Computed values

Crystal	Symmetry	Case	Functional	IP [eV]
Ba2CN2I2	C2/m	(010) surface, 9.5 Å film	DFT-r2SCAN	4.9
monoclinic TiZrThO6	No. 8	(010) slab, 7.8 Å thick film	DFT-HSE06	7.1
tetragonal Tl2FrCl3	No. 139	(100) slab, 7.0 Å thick film	N12-SX	5.9
orthorhombic Zn2MgSrF8	No. 65	(010) slab, 3.5 Å thick film	DFT-PBEsol	6.7